Computed values

Formula, Theory, Remark, Result
film of tetragonal Mo₂N (001) on cubic CdS (100), r²SCAN+rVV10, this method failed a lab check: work of separation, work of separation W_sep 2.03 J m⁻²
interface between Pb (001) and B₂O₃ (011̄1), r²SCAN+rVV10, this method failed a lab check: a work of adhesion's change between two substrates, work of separation W_sep 0.220 J m⁻²; work of adhesion (capped at twice the metal surface energy) 0.216 J m⁻²; contact angle θ 123 degrees